First-principles data

Q: What does r²SCAN give for YTiSbO6 (P312)?
A: The net spin moment is 0.00 Bohr magnetons per atom.

Task: estimate the r²SCAN result for intermetallic CsPt (P6_3/mmc).
Answer: net spin moment 0.00 Bohr magnetons per atom

Task: estimate the r²SCAN result for neodymium zirconium antimonide (NdZrSb) (I4/mmm) (remark: 4f moments left out; the magnetic order is undecided).
Answer: net spin moment 0.14 Bohr magnetons per atom

Task: estimate the optB86b-vdW result for Sn2Te2Se (R-3m).
Answer: net spin moment 0.00 Bohr magnetons per atom

Task: estimate the r²SCAN result for ScSeF (Cmcm).
Answer: net spin moment 0.00 Bohr magnetons per atom

Q: What does r2SCAN+rVV10 give for Cu2SiTe2Se (Imm2)?
A: The net spin moment is 0.00 Bohr magnetons per atom.

Q: What does r²SCAN give for V8Tc (R-3) (remark: the magnetic order is undecided)?
A: The net spin moment is 0.14 Bohr magnetons per atom.

Q: What does r2SCAN+rVV10 give for lead lanthanum selenide (PbLa2Se4) (I-42d)?
A: The net spin moment is 0.00 Bohr magnetons per atom.

Task: estimate the r²SCAN result for Sc8Sb4Te3 (C2/m).
Answer: net spin moment 0.00 Bohr magnetons per atom

Task: estimate the r²SCAN result for strontium rhodium arsenide (Sr2Rh3As3) (Immm).
Answer: net spin moment 0.00 Bohr magnetons per atom

Q: What does r²SCAN give for zirconium technetium silicide (Zr2TcSi2) (P4/mbm) (remark: the magnetic order is undecided)?
A: The net spin moment is 0.05 Bohr magnetons per atom.

Task: estimate the HSE06 result for Ho2SnTe (I41/amd) (remark: 4f moments left out).
Answer: net spin moment 0.00 Bohr magnetons per atom

Q: What does r2SCAN+rVV10 give for indium germanide (In5Ge) (Cmmm)?
A: The net spin moment is 0.00 Bohr magnetons per atom.

Q: What does r2SCAN+U give for zinc nickel aluminum oxide (ZnNi7Al16O32) (Cm)?
A: The net spin moment is 0.04 Bohr magnetons per atom.

Q: What does r2SCAN+rVV10 give for silver zinc gallium selenide (AgZn2GaSe4) (I-42m)?
A: The net spin moment is 0.00 Bohr magnetons per atom.

Q: What does r²SCAN give for hafnium chromium silicide (HfCrSi) (Pnma)?
A: The net spin moment is 0.00 Bohr magnetons per atom.